{"formula": "Y₃Ir₂Ga₉", "sg": "C2/m", "case": "In at the Ga position (8-fold site), substituted fraction x = 1/18", "xc": "PBEsol", "density of states within about 0.4 eV of the Fermi level [states/eV per atom]": 0.287}
{"formula": "Au₃Ag₇", "sg": "P1̄", "xc": "r2SCAN", "density of states within about 0.4 eV of the Fermi level [states/eV per atom]": 0.233}
{"formula": "TiTa₂V₃C₃", "sg": "P3m1", "case": "N at the C position (site 2 of 3), x_N = 16.7%", "xc": "r2SCAN", "density of states within about 0.4 eV of the Fermi level [states/eV per atom]": 0.500}
{"formula": "TiCu₇Au₂", "sg": "C2/m", "xc": "PBEsol", "density of states within about 0.4 eV of the Fermi level [states/eV per atom]": 0.460, "energy of mixing from TiAu9 and TiCu9 in the C2/m structure [meV/atom]": -19.79}
{"formula": "Ca₂Pt₃AlGe₄", "sg": "P4̄m2", "xc": "BEEF-vdW", "density of states within about 0.4 eV of the Fermi level [states/eV per atom]": 0.414}
{"formula": "Sc₂BiSe", "sg": "R3̄m", "case": "Ti at the Sc position, substituted fraction x = 1/14", "xc": "HSE06", "density of states within about 0.4 eV of the Fermi level [states/eV per atom]": 0.349}
{"formula": "Mg₈Ru₃RhIr₂Au₂", "sg": "Pm", "xc": "mBEEF", "remark": "doubtful: the average over energy may be far from the value at the Fermi level itself, and can even change the other way", "density of states within about 0.4 eV of the Fermi level [states/eV per atom]": 0.761}
{"formula": "Cu₃Al", "sg": "Pm3̄n", "case": "Cd at the Al position, substituted fraction x = 1/8", "xc": "r2SCAN", "density of states within about 0.4 eV of the Fermi level [states/eV per atom]": 0.290}
{"formula": "Hf₃Ti₄TaN₈", "sg": "R3̄m", "xc": "r2SCAN", "density of states within about 0.4 eV of the Fermi level [states/eV per atom]": 0.390}
{"formula": "Hf6TiN7", "sg": "R-3m", "case": "O substituting for N (site 2 of 4), 14.3% O", "xc": "PBEsol", "density of states within about 0.4 eV of the Fermi level [states/eV per atom]": 0.337}
{"formula": "Ti₃Pt", "sg": "Pm3̄n", "case": "Cd at the Ti position, x_Cd = 4.17%", "xc": "TASK", "density of states within about 0.4 eV of the Fermi level [states/eV per atom]": 0.994}
{"formula": "Mg₃Ru₂Ga₃", "sg": "P6̄2m", "xc": "SCAN", "density of states within about 0.4 eV of the Fermi level [states/eV per atom]": 0.458}
{"formula": "Pd₄Au₃Al", "sg": "I4/mmm", "xc": "PBEsol", "density of states within about 0.4 eV of the Fermi level [states/eV per atom]": 0.366}
{"formula": "Ta₃NbNi₄", "sg": "I4mm", "xc": "LDA", "density of states within about 0.4 eV of the Fermi level [states/eV per atom]": 0.608}
{"formula": "TaMo₄Se₁₀", "sg": "P1", "case": "W at the Mo position (site 3 of 4), substituted fraction x = 1/8", "xc": "PBEsol", "density of states within about 0.4 eV of the Fermi level [states/eV per atom]": 0.355}
{"formula": "Au₄In₁₀Bi", "sg": "P1̄", "xc": "HISS", "density of states within about 0.4 eV of the Fermi level [states/eV per atom]": 0.303}